Computed values

Formula	Symmetry	Functional	Remark	Elastic constant C44 [GPa]	Poisson's ratio (Hill average)	Longitudinal speed of sound in a polycrystal [km/s]	Transverse speed of sound in a polycrystal [km/s]	Elastic Debye temperature [K]	measured
Pb4ZnSeTe4	I4/mmm	SevenNet-l3i5 (machine-learned potential)	-	5.53	0.255	2.451	1.406	144.1	-
Lu4ZrAg5	P4/mmm	PET-OMat-S (machine-learned potential)	-	37.04	0.343	3.326	1.627	194.0	-
Ta3W2	I4/mmm	PET-MAD-S 1.6 (machine-learned potential)	-	65.26	0.352	3.736	1.786	232.2	Ta0.60W0.40 (alloy, A2 (bcc), Im-3m): Debye temperature = 291 K (calorimetric, low-temperature limit)
Co3Sn2Pd2Ni	P-4m2	MACE-MPA-0 (machine-learned potential)	doubtful: it relaxed to a cell whose proportions differ from the given one's by over 8%	63.00	0.371	4.370	1.982	273.5	-